{"formula": "GaCr3Te8", "sg": "No. 164", "xc": "r2SCAN+rVV10", "energy of formation [eV per atom]": -0.29}
{"formula": "CsBaCa2Sb2", "sg": "No. 129", "xc": "r2SCAN+rVV10", "energy of formation [eV per atom]": -1.01}
{"formula": "Mg10Ni5Sc4O21", "sg": "C2/m", "xc": "HSE", "energy of formation [eV per atom]": -2.67}
{"formula": "La5BiS9", "sg": "No. 36", "xc": "r2SCAN+rVV10", "energy of formation [eV per atom]": -2.18}
{"formula": "Co2OsGe4Te2", "sg": "No. 61", "xc": "r²SCAN", "energy of formation [eV per atom]": -0.04}
{"formula": "Cu15Al16RhTe16S16", "sg": "No. 1", "xc": "B3LYP", "energy of formation [eV per atom]": -0.80}
{"formula": "ZnIn16Al14SiP32", "sg": "No. 1", "xc": "r2SCAN+rVV10", "energy of formation [eV per atom]": -0.51}
{"formula": "La6As2Te3Se", "sg": "No. 12", "xc": "r2SCAN+rVV10", "energy of formation [eV per atom]": -1.96}
{"formula": "Fe9Al2B9", "sg": "No. 63", "xc": "r²SCAN", "energy of formation [eV per atom]": -0.26}
{"formula": "HfTi3O8", "sg": "No. 13", "xc": "HSE", "energy of formation [eV per atom]": -3.28}
{"formula": "Y6Zr3N8F2", "sg": "No. 166", "xc": "DFT-LDA", "energy of formation [eV per atom]": -2.40}
{"formula": "MgBeH4", "sg": "No. 62", "xc": "r²SCAN", "energy of formation [eV per atom]": -0.17}
{"formula": "Cs12Mg11OsCl36", "sg": "No. 162", "xc": "r2SCAN+rVV10", "energy of formation [eV per atom]": -2.24}
{"formula": "Ba2Sc8In2Si2O3", "sg": "I4/mmm", "xc": "r²SCAN", "energy of formation [eV per atom]": -1.54}
{"formula": "CaHgTe2", "sg": "C2/m", "xc": "r2SCAN+rVV10", "energy of formation [eV per atom]": -0.91}
{"formula": "LiZn2BS4", "sg": "No. 26", "xc": "r²SCAN", "energy of formation [eV per atom]": -0.94}
{"formula": "ditantalum pentoxide", "sg": "No. 62", "xc": "r²SCAN", "energy of formation [eV per atom]": -3.04, "measured": "Ta2O5 (phase not stated): formation enthalpy -489 kcal/mol (298 K)"}
{"formula": "Sc3AlO6", "sg": "No. 146", "xc": "HSE", "energy of formation [eV per atom]": -3.52}
{"formula": "BeB12H12", "sg": "No. 15", "xc": "r²SCAN", "energy of formation [eV per atom]": -0.21}
{"formula": "V2CdC", "sg": "No. 164", "xc": "r²SCAN", "energy of formation [eV per atom]": -0.38}
{"formula": "aluminium monotelluride", "sg": "No. 187", "xc": "HSE06+D3", "energy of formation [eV per atom]": -0.39}
{"formula": "KCu16Be7Si8Te31Br", "sg": "No. 8", "xc": "HSEsol", "energy of formation [eV per atom]": -0.26}
{"formula": "CaGdO2", "sg": "No. 166", "xc": "r²SCAN", "energy of formation [eV per atom]": -3.06}
{"formula": "TlBi2", "sg": "No. 191", "xc": "r2SCAN+rVV10", "energy of formation [eV per atom]": 0.00}